{"compound": "Ga4Al2PBi4Sb", "space_group": "P1, No. 1", "method": "r2SCAN meta-GGA", "atomic volume [Å3/atom]": 29.3}
{"compound": "AuAgNi8La4Sb6", "space_group": "I-42m, No. 121", "method": "MACE-MPA-0 (machine-learned potential)", "atomic volume [Å3/atom]": 20.1}
{"compound": "WTaB2", "space_group": "Pm, No. 6", "method": "DFT (PBEsol)", "atomic volume [Å3/atom]": 10.7}
{"compound": "Zn4AgAu5", "space_group": "P4/mmm, No. 123", "method": "DFT (PBEsol)", "atomic volume [Å3/atom]": 15.6}
{"compound": "Ti2GeO6", "space_group": "C2/c, No. 15", "method": "DFT (PBEsol)", "atomic volume [Å3/atom]": 20.0}
{"compound": "Hf2S", "space_group": "P63/mmc", "method": "DFT (PBEsol)", "atomic volume [Å3/atom]": 18.9}
{"compound": "ScZn2Ga2", "space_group": "I4/mmm", "method": "MACE-MPA-0 (machine-learned potential)", "atomic volume [Å3/atom]": 17.4}
{"compound": "Sn2PbRb2Se4", "space_group": "C2/m, No. 12", "method": "DFT (PBEsol)", "atomic volume [Å3/atom]": 31.8}
{"compound": "AlAu2Ca", "space_group": "R-3m, No. 166", "method": "MACE-MPA-0 (machine-learned potential)", "atomic volume [Å3/atom]": 21.7}
{"compound": "Al6NiCoTa4", "space_group": "P2/m, No. 10", "method": "r2SCAN meta-GGA", "atomic volume [Å3/atom]": 14.6}
{"compound": "Ba3AsPO2Se6", "space_group": "P3m1, No. 156", "method": "B3LYP", "atomic volume [Å3/atom]": 30.6}
{"compound": "Ga2CaSr2P4", "space_group": "P1, No. 1", "method": "r2SCAN meta-GGA", "atomic volume [Å3/atom]": 24.1}
{"compound": "Sn3Ge2Si", "space_group": "I-4m2, No. 119", "method": "DFT (PBEsol)", "atomic volume [Å3/atom]": 28.0}
{"compound": "ThOI2", "space_group": "R3m, No. 160", "method": "rVV10", "atomic volume [Å3/atom]": 29.3}
{"compound": "PtMo3S4Te4", "space_group": "R3m, No. 160", "method": "PET-MAD-S 1.6 (machine-learned potential)", "atomic volume [Å3/atom]": 22.3}
{"compound": "Sc5Au4In", "space_group": "P4/mmm", "method": "PET-MAD-S 1.6 (machine-learned potential)", "atomic volume [Å3/atom]": 20.1}